DFT results

Calculations on CsLiBeBr4 (P21/m) with r2SCAN+rVV10 yield a shortest Be–Br bond length of 2.15 angstrom, a shortest Li–Br bond length of 2.52 angstrom and a shortest Cs–Br bond length of 3.53 angstrom.